Computed values

zinc blende aluminum antimonide, substitutional O impurity at the Sb site, net charge +1, off-centre O in the optimised geometry by PBEsol => minimum principal value of the onsite force-constant tensor Φii of the oxygen atom 2.2 eV/Å², intermediate principal value of the onsite force-constant tensor Φii of the oxygen atom 6.1 eV/Å², on-site IFC of O (stiffest axis) 30.8 eV/Å²